First-principles data

With PBEsol, we obtain for Ru replacing Ir in cubic MgNbIrNi (F-43m, cubic) (substituted fraction x = 1/8) a D(E) averaged from about 0.4 eV below to about 0.4 eV above E$_{F}$ of 0.851 states/eV per atom.

With r²SCAN, we obtain for Ti4V9 (R-3m) a D(E) averaged from about 0.4 eV below to about 0.4 eV above E$_{F}$ of 1.593 states/eV per atom.

Calculations on Au replacing Mg in cubic MgLaCuZn (F-43m, cubic) (substituted fraction x = 1/8) with HSE06 yield a D(E) averaged from about 0.4 eV below to about 0.4 eV above E$_{F}$ of 0.471 states/eV per atom.

With r²SCAN+D3(BJ), we obtain for Re2VSe5Te (Cm) a D(E) averaged from about 0.4 eV below to about 0.4 eV above E$_{F}$ of 0.373 states/eV per atom.

With HSE06+D3(BJ), we obtain for a neutral S-site vacancy in trigonal TiPtSTe$_{3}$ (P3m1, trigonal) (24-atom simulation cell) a D(E) averaged from about 0.4 eV below to about 0.4 eV above E$_{F}$ of 0.253 states/eV per atom, a near-E$_{F}$ spin polarization of 33.32 %, a cell spin magnetic moment of 2.63 μ_B and a maximum local spin moment of 0.840 μ_B.

Calculations on tetragonal Ca$_{2}$RuPt$_{3}$Si$_{4}$ (P-4m2, tetragonal) with r²SCAN+SOC yield a D(E) averaged from about 0.4 eV below to about 0.4 eV above E$_{F}$ of 0.357 states/eV per atom.

Calculations on a neutral N-site vacancy in tetragonal U$_{2}$SbN$_{2}$ (I4/mmm, tetragonal) (25-atom simulation cell) with r²SCAN yield a D(E) averaged from about 0.4 eV below to about 0.4 eV above E$_{F}$ of 0.787 states/eV per atom, a near-E$_{F}$ spin polarization of 93.79 %, a cell spin magnetic moment of 18 μ_B and a maximum local spin moment of 2.015 μ_B.

Calculations on a neutral Au-site vacancy (8-fold site) in tetragonal Sr$_{4}$Au$_{3}$Bi (I4/mmm, tetragonal) (32-atom simulation cell) with r²SCAN yield a D(E) averaged from about 0.4 eV below to about 0.4 eV above E$_{F}$ of 0.503 states/eV per atom.

Calculations on WMoGeSi3 (P4/mmm) with r²SCAN yield a D(E) averaged from about 0.4 eV below to about 0.4 eV above E$_{F}$ of 0.121 states/eV per atom.

Calculations on Be substituting for Cu (4-fold site) in Cu4O3 (I41/amd) (6.25% Be) with PBEsol (remark: doubtful: the cells may be in different spin or electronic states, so their differences needn't come from the stated change) yield a D(E) averaged from about 0.4 eV below to about 0.4 eV above E$_{F}$ of 0.357 states/eV per atom, a near-E$_{F}$ spin polarization of -8.52 %, a cell spin magnetic moment of 1.264 μ_B and a maximum local spin moment of 0.427 μ_B.

With HISS, we obtain for S replacing Se (site 2 of 2) in tetragonal Y$_{8}$CuSe$_{7}$ (I4/mmm, tetragonal) (substituted fraction x = 1/14) a D(E) averaged from about 0.4 eV below to about 0.4 eV above E$_{F}$ of 0.362 states/eV per atom.

Calculations on Sn replacing Si (3-fold site) in monoclinic La$_{2}$CuSi$_{2}$ (C2/m, monoclinic) (substituted fraction x = 1/12) with HSE06 yield a D(E) averaged from about 0.4 eV below to about 0.4 eV above E$_{F}$ of 0.480 states/eV per atom.